{"formula": "C9H5F3MoO3", "sg": "P1, no. 1", "case": "under an applied pressure of 4 GPa", "xc": "HSE06+D3(BJ)", "calculated band gap [eV]": 4.2}
{"formula": "FeTi2", "sg": "I4/mmm, no. 139", "case": "(110)-plane biaxial strain: +1.5%, cell clamped out of plane", "xc": "r2SCAN meta-GGA", "calculated band gap [eV]": 0.0}
{"formula": "GeO4Ti", "sg": "I-4m2, no. 119", "xc": "OFR2", "volume [Å³ per atom]": 11}
{"formula": "Al2CS", "sg": "P-4m2", "xc": "PET-OMat-S (machine-learned potential)", "elastic constant C44 [GPa]": 78.73, "Poisson's ratio (Hill average)": 0.250, "longitudinal speed of sound in a polycrystal [km/s]": 8.742, "transverse speed of sound in a polycrystal [km/s]": 5.047, "elastic Debye temperature [K]": 669.5}
{"formula": "LiCdBN2", "sg": "I-4m2", "xc": "DFT-LDA", "elastic Debye temperature [K]": 303.2}
{"formula": "Cu4Pt5Rh", "sg": "P4/mmm, no. 123", "xc": "HSE06 hybrid DFT", "volume [Å³ per atom]": 14}
{"formula": "CGeO4", "sg": "I-4, no. 82", "xc": "vdW-DF2", "remark": "without LO-TO splitting", "highest zone-center phonon [cm⁻¹]": 896}
{"formula": "Ga2Mg6Zn", "sg": "P-62m, no. 189", "xc": "HSE06 hybrid DFT", "calculated band gap [eV]": 0.0}